Calculations on Zn2SnSiO6 (R3) with r2SCAN yield a theoretical energy gap of 2.9 eV. Calculations on HfBr2Cl (Amm2) with rev-vdW-DF2 yield a mean atomic volume of 28 Å³/atom. Calculations on Li4LuSc3Te8 (C2/m) with SCAN (remark: doubtful: it includes the strain energy of another functional's geometry) yield a formation energy of -1.3 eV/atom. With r2SCAN0, we obtain for BaCuPTe4 (I-4) a theoretical smallest direct gap of 2.389 eV.